Task: estimate the r2SCAN+rVV10 result for the reaction OH* → O* + H* (ligand's decomposition on a metal; following H2O → OH* + H) on clean W(110) (1.13 nm² cell) (remark: not checked against measurements).
Answer: ΔE_rxn -1.33 eV

Task: estimate the LC-ωPBE-D3(BJ)/SMD//B3LYP-D4 result for Ge silicate Ge-O scission by HF2⁻ (GeF3-OSi(OH)3 cluster, aqueous phase) (3 further explicit waters, etchant at 1 mol/L, associative path) (remark: this method missed its lab check; the change with temperature is unreliable).
Answer: log10 of the Eyring rate constant per bond (s⁻¹) at 80 °C and 1 M etchant 7.5